Calculated properties

Q: What does r2SCAN give for a vanadium dopant on an aluminum site in rhombohedral LaAlO3 [No. 167]?
A: The closest vanadium–oxygen distance, charge state -1 is 2.03 Å and the vanadium displacement from the lattice site in the -1 charge state is 0.00 Å.

Q: What does HSE06 give for vanadium (V, which isn't a vacancy) on Al's site in MgAl2O4 spinel [Fd-3m]?
A: The closest vanadium–oxygen distance, charge state -1 is 2.09 Å and the vanadium displacement from the lattice site in the -1 charge state is 0.00 Å.